DFT results

AgCd2AlTe4 in I-42m, self-trapped hole
functional: r²SCAN+rVV10
remark: no self-trapped carrier was found
EST: 0.00 eV

triclinic BiCuW2O8 in #2, small electron polaron
functional: r²SCAN
EST: 0.27 eV
energy level below the conduction band minimum: 0.92 eV
lattice distortion energy: 0.65 eV